We ran r²SCAN on the Mo-P pair (Mo on Cu's site and P on Cu's site) in Cu (Fm-3m) (108-site supercell, 4.46 Å apart, on lattice sites 4.37 Å apart, sharing 2 host neighbours) and found that its change in the relaxation volume on pairing is 0.1 Å³, its largest displacement of a host atom is 0.06 Å, its Bader charge of Mo is 0.55 e, its shortest Mo-Cu distance is 2.56 Å, its displacement of Mo off the lattice site is 0.02 Å and its Bader charge of P is -0.56 e. We ran r²SCAN on the F-O pair (F off-centre on a vacant Al site and interstitial O) in Al (Fm-3m) (108-site supercell, 3.21 Å apart, sharing no host neighbours, F beside 3 Al, O beside 3 Al) and found that its change in the relaxation volume on pairing is -1.0 Å³, its largest displacement of a host atom is 0.15 Å, its Bader charge of F is -1.04 e, its shortest F-Al distance is 1.94 Å, its displacement of F off the lattice site is 1.50 Å and its Bader charge of O is -1.76 e. We ran r²SCAN on the O-O pair (interstitial O) in Ru (P63/mmc) (96-site supercell, 2.15 Å apart, sharing 2 host neighbours, each O beside 4 Ru) and found that its change in the relaxation volume on pairing is -0.4 Å³, its largest displacement of a host atom is 0.34 Å, its Bader charge of O is -0.95 e and its shortest O-Ru distance is 1.87 Å. When the pair of off-center substitutional C atoms on Ni sites in Ni-Al compound NiAl (Pm-3m, no. 221) (CsCl-type, 108-site supercell, C–C distance 2.97 Å, lattice-site separation 4.05 Å, 2 common host neighbors, each C coordinated by 1 Ni and 4 Al) is calculated with r²SCAN, the change in the relaxation volume on pairing is 0.3 Å³, the largest displacement of a host atom is 0.25 Å, the Bader charge of C is -2.38 e, the shortest C-Ni distance is 1.94 Å and the displacement of C off the lattice site is 1.16 Å. We ran r²SCAN on the substitutional-interstitial Al-N pair (Al on the Ir site) in Ir (Fm-3m, no. 225) (supercell of 108 sites, pair distance 4.22 Å, 1 shared host neighbour, N with 4 neighbouring Ir) and found that its change in the relaxation volume on pairing is -0.3 Å³, its largest displacement of a host atom is 0.30 Å, its Bader charge of Al is 2.24 e, its shortest Al-Ir distance is 2.55 Å, its displacement of Al off the lattice site is 0.08 Å and its Bader charge of N is -0.85 e. When the Cu-In complex formed by replacing two Ag atoms with one Cu and one In in Ag (Fm-3m, no. 225) (supercell of 108 sites, pair distance 4.13 Å, ideal sites 4.11 Å apart, 4 shared host neighbours) is calculated with r²SCAN, the change in the relaxation volume on pairing is 0.7 Å³, the largest displacement of a host atom is 0.06 Å, the Bader charge of Cu is 0.10 e, the shortest Cu-Ag distance is 2.84 Å, the displacement of Cu off the lattice site is 0.03 Å and the Bader charge of In is 0.47 e. We ran r²SCAN on the Pt–Pt solute pair (both atoms on Ni lattice sites) in nickel silicide NiSi (Pnma, no. 62) (isostructural with MnP, 96 sites per supercell, pair at 2.74 Å with a nominal site separation of 2.65 Å, coordination shells sharing 3 host atoms) and found that its change in the relaxation volume on pairing is -0.1 Å³, its largest displacement of a host atom is 0.17 Å, its Bader charge of Pt (the lower of its 2 distinct values) is -1.52 e, its Bader charge of Pt (the higher of its 2 distinct values) is -1.48 e, its shortest Pt-Si distance (the lower of its 2 distinct values) is 2.33 Å and its shortest Pt-Si distance (the higher of its 2 distinct values) is 2.41 Å. We ran r²SCAN on the N_i-O_i defect pair in Mo (Im-3m, no. 229) (supercell of 108 sites, pair distance 2.59 Å, 1 shared host neighbour, N with 6 and O with 4 neighbouring Mo) and found that its change in the relaxation volume on pairing is 0.5 Å³, its largest displacement of a host atom is 0.51 Å, its Bader charge of N is -1.48 e, its shortest N-Mo distance is 1.95 Å, its Bader charge of O is -1.23 e and its shortest O-Mo distance is 1.93 Å. When the Ti-H pair (Ti on Al's site and interstitial H) in CuAl2 (I4/mcm) (θ phase structure, 96-site supercell, 1.87 Å apart, sharing 2 host neighbours, H beside 2 Al) is calculated with r²SCAN, the change in the relaxation volume on pairing is -1.5 Å³, the largest displacement of a host atom is 0.48 Å, the Bader charge of Ti is 1.20 e, the shortest Ti-Al distance is 2.71 Å, the displacement of Ti off the lattice site is 0.47 Å and the Bader charge of H is -0.93 e. We ran r²SCAN on the H_i-N_i defect pair in Ta (Im-3m, no. 229) (pair at 2.57 Å in a cell of 108 lattice sites, bridged by 2 host atoms, 4 Ta in the first shell of H, 6 in that of N) and found that its change in the relaxation volume on pairing is 0.0 Å³, its largest displacement of a host atom is 0.37 Å, its Bader charge of H is -0.69 e, its shortest H-Ta distance is 1.91 Å, its Bader charge of N is -1.77 e and its shortest N-Ta distance is 2.02 Å.